DFT results

W (320) surface [No. 229], unreconstructed, vicinal to (110) by LDA on rescaled PBEsol geometries (remark: not checked against measurements) => work function Φ 4.77 eV [experiment: work function = 4.4 eV ((320) face)]
methylated amorphous SiO2 as a model for SiOCH, with 2.8 Si–CH3 nm⁻² and 1.4 OH nm⁻², reaction O-H* + Ge2H6 → O-GeH2(GeH3)* + H2, 1.45 nm² cell by rev-vdW-DF2//r²SCAN+rVV10 (remark: r2SCAN+rVV10 missed its lab check on barriers; one patch of a glass that a learned potential made; the slab may have a lower form) => barrier height measured from the adsorbed state 1.91 eV, ΔETS (vs. separated reactants) 1.49 eV
diamond-cubic Ge, Si(Ge)–H(i) center, at the measured lattice, charge +1, C3v symmetry, local vibrational mode: the 3rd highest of 4, a bend or wag of H across its bonds to Si and Ge, 2-fold degenerate by DFT-HSE06 => ω_harm (64-site cell, 1 k-point) 358 1/cm
monoclinic ZrO2, Cl(O)–F(O) center, charge +2, on the O site with 3 Zr at 2.05 to 2.16 Å, atom: F with 3 Zr at 2.16 to 2.43 Å, 4 O at 2.54 to 2.63 Å and 1 Cl at 2.71 Å, part of the defect by HSE06 ΔSCF on r²SCAN geometries (remark: such values missed their lab check, which had only other elements) => F 1s core-level binding energy shift relative to substitutional F on the O site in charge state +1 -0.12 eV
free-standing (110)-cut membrane of rutile-structured GeO2 (P42/mnm) comprising 3 cationic layers, bare by one-shot HSE06 on r²SCAN+rVV10 orbitals and geometries (remark: not checked against measurements; the k-mesh can miss a band edge) => two-surface average ionization energy (IE) 8.89 eV, E_vac − E_CBM averaged over both faces 5.72 eV, calculated band gap (counting any surface states) 3.16 eV
(Al, P) co-doped monoclinic HfO2 (P21/c) with 6.25% Al and 6.25% P on the cation sites, stress-free, one quasi-random Hf28Al2P2O64 cell by DFT (LDA) (remark: not checked against measurements) => shortest lattice parameter of the pseudocubic cell 5.074 angstrom, length of the middle pseudocubic axis 5.082 angstrom, maximum pseudocubic lattice parameter 5.250 angstrom
amorphous In-Ga-Zn-O (In:Ga:Zn = 1:2:1), O atom (bonded to 1 Ga and 2 Zn; 2.87 Å from the defect) at an O vacancy (charge +2; the missing O was bonded to 3 Ga; nearest metals Ga at 2.5 Å, Ga at 2.7 Å, Ga at 3.3 Å, Zn at 3.3 Å and Zn at 3.4 Å) by DFT-r2SCAN (remark: such values missed their lab check; a learned potential made the glass; includes a lasting rearrangement of the glass) => ¹⁷O NMR quadrupolar coupling parameter C_Q 4.32 MHz, electric-field-gradient (EFG) asymmetry η 0.81
clean Si(001)-2×1, band of the Si-Si stretch of SiH2 bonded to two Si (mixed with the motion of the slab's own bonds; Si-Si stretch of SiH2 bonded to Si; one mode per cell) at the reacting site after the step Si2H6(g) → Si2H5* + H* (at the two atoms of one dimer (bare Si and bare Si)), 2.4 nm² cell by r²SCAN+rVV10 (remark: not checked against measurements; this method's intensities are noisy on Si and Ge, and weak ones by twofold or more; the product may have lower forms) => surface-normal component of the infrared intensity per cell 0.1 km/mol
S substituting for Ru at the metastable form of the coincidence interface of RuAl(110) with O-terminated α-quartz SiO2(0001), most stable site, one solute atom per 1.26 nm², matched at 10:6 surface cells, rotated by 0°, SiO2 strained by 1.1% and -1% by DFT-r2SCAN (remark: an idealized interface, with no sites tried inside the SiO2; the partner has distorted; the clean interface may be only metastable; a lower, rearranged form isn't counted; the host has moments that may be an artifact; the interface was relaxed in a higher electronic state) => d_min(S-Ru) at the S solute 2.29 angstrom, d_min(S-Al) at the S solute 2.72 angstrom, d_min(S-O) at the S solute 2.92 angstrom, Bader charge of the sulfur solute -0.64 e, V_Vor(S solute) 17.1 Å3
elementary step CH3NH2* → CH2NH2* + H* at the Co/Si-terminated (100) surface of CoSi by RPBE//rev-vdW-DF2 (remark: not checked against measurements) => ΔE_rxn (species adsorbed separately) 0.55 eV
amorphous Si3N4 with 4.3 NH2 and 4.3 NH per nm², reaction Ru(chd)(CO)3 → RuC9H8O3(NH2)* (in which the surface's Si-N bond parts, with what it took from the surface in brackets; Ru(chd)(CO)3 = tricarbonyl(1,3-cyclohexadiene)ruthenium), 1.16 nm² cell by rev-vdW-DF2//r²SCAN+rVV10 (remark: not checked against measurements; its edge-sharing tetrahedra may be unusually reactive; one patch of a glass that a learned potential made; the slab has a lower form) => ΔE_rxn (separated reactants → adsorbed products) -0.44 eV
Ag2 Ge1 Li1 [No. 225] by r²SCAN with spin–orbit coupling + Boltzmann transport (remark: the same calculation in r2SCAN missed its lab check; the phonons aren't converged) => carrier mean free path of the electrons at 295 K, as the ρλ product over the electron-phonon resistivity 8.66 nm, current-weighted average mean free path of electrons at 295 K 9.09 nm
elementary step MoOBr4* → MoOBr3* + Br* on β-Mo2N(001) (Mo/N termination) by harmonic transition-state theory on optB88-vdW//rev-vdW-DF2 (remark: the same calculation in rev-vdW-DF2 missed its lab check on barriers) => log10(kf/s⁻¹) at 200 °C 12.5, log10(kf/s⁻¹) at 300 °C 12.5, log10(kf/s⁻¹) at 400 °C 12.5, log10 of the backward rate constant in site⁻¹ s⁻¹ at 300 °C and unit coverages 2.1, log10 of the reaction probability per incident gas molecule at 300 °C 0.0
bare Ir(111), Co atom (in C5H5Co; bonded to 5 C, and to 3 Ir of the surface) of reacted CoCp(CO)2 (split into C5H5Co (on Ir) and 2 × CO (on Ir)), coverage 0.98 per nm² by PBEsol ΔSCF on r²SCAN+rVV10 geometries (remark: not checked against measurements; other products may be lower; less sure for a transition metal in a compound) => core-level Co 2p3/2 binding-energy shift (relative to Co bonded to 7 C in gaseous CoCp(CO)2, after adding the adsorbate-free surface's work function) -2.33 eV
Ru [No. 194], under a constant hydrostatic pressure of 8 GPa, in tension along [0001], other stresses relaxed, stress and strain counted from the hydrostatic state by DFT-r2SCAN (remark: past the first instability in r2SCAN) => true stress at 25% elongation 57.2 GPa
amorphous InGaZnO4 with a low mass density of 5.53 g cm⁻³, O atom (bonded to 2 In and 1 Zn; 3.87 Å from the defect) at an O vacancy (charge +2; the missing O was bonded to 2 In and 1 Zn; nearest metals Zn at 2.8 Å, In at 2.9 Å, Zn at 3.2 Å, In at 3.3 Å and Ga at 3.6 Å) by LAK on r²SCAN geometries (remark: such values missed their lab check; a learned potential made the glass) => ¹⁷O NMR quadrupolar coupling parameter C_Q -3.44 MHz
Ni2 Si1 [No. 62], 0.2 at.% excess Si by PBEsol + dilute-defect thermodynamics (remark: the same calculation in r2SCAN missed its lab check on diffusion in compounds) => Q_eff (E_f + Em) for diffusion via Ni vacancies, ∥ a, 300 °C 1.51 eV, Ea = E_f + Em for diffusion along [100] mediated by Si antisite-vacancy pairs at 300 °C, effective value 1.33 eV, effective activation energy for Ni interstitial-mediated diffusion along the a axis at 300 °C (formation + migration) 4.42 eV, effective activation energy for Si interstitial-mediated diffusion along the a axis at 300 °C (formation + migration) 3.59 eV
gas-phase reaction B(NHMe)3 → B(NHMe)2 + NHMe by CCSD(T)//PBE0-D3(BJ) (remark: not checked against measurements) => BDE at 298 K 491.0 kJ/mol
the reaction C2* → 2 C* on Si-terminated ZrSi2(021) (axes c < a < b) by rev-vdW-DF2 (remark: a much lower path may exist) => breaking C–C bond length in the transition state 2.05 angstrom, imaginary frequency of the transition state (magnitude, rigid slab) 511 1/cm, transition-state net Bader charge of the adsorbate -3.39 e, zero-point energy correction to the forward activation energy -0.07 eV
amorphous In-Ga-Zn-O (In:Ga:Zn = 1:1:2), O atom (bonded to 1 Ga and 2 Zn; 2.64 Å from the defect) at an O vacancy holding two H (charge 0; as two H on metals; the missing O was bonded to 3 In and 1 Zn; nearest metals In at 2.1 Å, Zn at 2.3 Å, In at 2.5 Å, In at 2.6 Å and Zn at 3.4 Å) by LAK on r²SCAN geometries (remark: such values missed their lab check; a learned potential made the glass; includes a lasting rearrangement of the glass; the sign means little, as η is near 1) => ¹⁷O NMR quadrupolar coupling parameter C_Q -2.91 MHz
amorphous HfO2 with 6.7 OH per nm², reaction [C5H7O2]* + MoCl5 → Cl* + [C5H7O2]MoCl4* at a full inhibitor layer of acetylacetone (enol) (bound by Hacac + OH* → C5H7O2* + H2O; 3.3 per nm²), less one molecule per cell,, 1.19 nm² cell by r²SCAN+rVV10 (remark: not checked against measurements; its electronic state is in doubt; one patch of a glass that a learned potential made) => ΔETS (vs. separated reactants) 0.19 eV, barrier height measured from the adsorbed state 1.01 eV
unsupported 6-cation-layer Hf0.5Zr0.5O2 (-111) slab cleaved from the monoclinic P21/c phase, Hf and Zr in alternate planes, bare, doped with 2 N for O and 1 O vacancy per 44 Å² cell, dopants in the outermost cation layer by r²SCAN on r²SCAN+rVV10 geometries (remark: not checked against measurements) => ΔE_sol (reactant NH3, product H2O) 2.753 eV per N, dopant-induced shift in the vacuum-level step ΔE_vac (dopant side minus far side) -0.92 eV
isolated neutral Ne–Cd atom pair, lowest electronic state found, spin-unrestricted by scalar-relativistic r²SCAN => number of unpaired electrons (nα − nβ) at r = 3 Å 0.00
dissociative electron ionisation of an isolated OsBr molecule (products: Os, Br⁺, 2 e⁻) by ωB97M-V//ωB97X-D3(BJ) (remark: not checked against measurements; includes a large, rough spin-orbit shift) => thermodynamic threshold (T = 0 K) 14.60 eV
amorphous ternary oxide containing gallium and zinc in a mole ratio of 1 to 1, O atom (neighbours Ga at 1.81 Å (which has 3 O), Zn at 1.88 Å (4 O), Zn at 1.93 Å (5 O); 2.7 Å from the defect) at an O vacancy holding one H (charge 0; as H on metal; the missing O was bonded to 2 Ga and 1 Zn; nearest metals Zn at 1.8 Å, Ga at 1.9 Å, Zn at 2.5 Å, Ga at 2.8 Å and Ga at 3.3 Å) by LAK on r²SCAN geometries (remark: a learned potential made the glass; this form is never the stable one in HSE06) => site-projected s spin magnetisation (PAW sphere) 0.006 electrons, atomic p spin population (PAW sphere) 0.057 electrons
bare (100) face of TiN, reaction MoOCl4 → MoOCl3* + Cl* at a full inhibitor layer of pyridine (bound by pyridine → C5H4N* + ½ H2; 4.5 per nm²), 1.78 nm² cell, gas at 10 Pa by transition-state theory on r²SCAN+rVV10 (remark: not checked against measurements; a product has no bond to the surface, and might desorb; each molecule is taken to wait as the bound ion; its electronic state is in doubt; with estimated vibrations) => common logarithm of the rate coefficient for the reverse process (per second) at 400 °C 7.3
2×1 reconstruction of the Si0.5Ge0.5 (100) surface terminated with one hydrogen per dimerized atom, reaction Ge-H* + HfCl4 → Ge-HfCl3* + HCl, 1.22 nm² cell, gas at 10 Pa by transition-state theory on ωB97M-V//r²SCAN+rVV10 (remark: r2SCAN+rVV10 missed its lab check on sticking probabilities; one random arrangement of the alloy; with estimated vibrations) => log10 of the forward rate constant from the adsorbed state (s⁻¹) at 250 °C -2.4
the aqueous cleavage of the Hf-O bond of Hf(OH)3-OHf(OH)3 (a cluster model of HfO2) by oxalic acid, 3 further explicit waters, etchant at 1 mol/L, a path on which the metal first binds the new group by LC-ωPBE-D3(BJ)/SMD//B3LYP-D4 (remark: this method missed its lab check; the change with temperature is unreliable; rough, as its top isn't a saddle; the metal has fewer neighbors than in many solids, so may react far more easily than its film; the metal may hold too few waters; ωB97M-V's barriers on metals are below measured ones; forms with a further bridge, which can be much lower, were left out) => log10 of the pseudo-first-order Eyring rate constant per bond in s⁻¹ at 80 °C and 1 mol/L etchant 2.8
initially bare (0001) surface of α-Al2O3 after O → 2 Cl exchange at 2.9 O sites per nm², reaction O(surface) + 2 HCl(g) → 2 Cl(surface) + H2O(g), 1.37 nm² cell by rev-vdW-DF2//r²SCAN+rVV10 (remark: not checked against measurements) => cumulative average reaction energy up to this coverage, starting from zero -1.46 eV, average ΔE of reaction over the coverage range from 0.7 per nm² to the present coverage -1.38 eV
hexagonal MoSi2, Cl(i) by DFT-HSE06 (remark: a lower state may be missing; a further charge may be stable; this method missed its lab check) => maximum stable charge state 1 e, lowest value of q among the stable charge states -1 e
aqueous half-reaction [RuO2F2(H2O)2] + 2 e⁻ ⇌ [RuF2(OH)4]²⁻ by r²SCAN-D4/SMD//B3LYP-D4 with 12 explicit outer waters (remark: the method's mean absolute error on like measurements is 0.30 V) => E°_red (vs. SHE) 0.68 V
La-substituted wurtzite Ga0.75Sc0.25N (2.08% cation-site substitution), stress-free, one quasi-random Ga35Sc12LaN48 cell, uniform polarization reversal through the layered hexagonal structure by DFT (LDA) (remark: the same calculation in r2SCAN+rVV10 missed its lab check; real films switch at far lower fields) => forward intrinsic coercive field (maximum-slope estimate from the switching path) 24.5 MV/cm, homogeneous-switching coercive field from the path's steepest slope, backward 24.3 MV/cm